{"formula": "GeSb2S4", "sg": "R3m", "case": "As_S (site 3 of 4), 1 in 16", "xc": "rev-vdW-DF2", "energy of substitution [eV]": 1.1}